Simulation summary

crystal & symmetry & system & theory & electron affinity (EA) [eV] \\
\hline
Ba5B4O10F2 & C2/c & (001) surface, ending in 2 O over B and O, from the bulk band edges & r2SCAN & 0.40 \\
K₃NS₂O₆·H₂O & P1̄, no. 2 & (010) slab, terminated by OH over O, from the bulk band edges & HSE06 & 0.11 \\
Cd₂GeAs₄ & Pnma, no. 62 & (100) slab, terminated by As over Cd₂As, from the bulk band edges & r2SCAN & 4.51 \\
MgHfF₆ & Fm3̄m, no. 225 & (100) slab, terminated by half a plane of F over MgHfF₄, from the bulk band edges & r2SCAN & 2.43 \\
half-Heusler ScPdSb & F4̄3m, no. 216 & (100) slab, terminated by Pd over ScSb, from the bulk band edges & HSE06 & 3.21 \\
calcium zinc phosphate & P1̄, no. 2 & (100) slab, terminated by 3 O over ZnO, from the bulk band edges & HSE06 & 2.99 \\
Ag₂HgSnSe₂S₂ & C2, no. 5 & (001) slab, terminated by half a plane of Hg over Se, from the bulk band edges & HSE06 & 5.09 \\
LuVO₃ perovskite & - & (100) slab, terminated by 2 O over Lu, from the bulk band edges & r2SCAN+U & 3.18 \\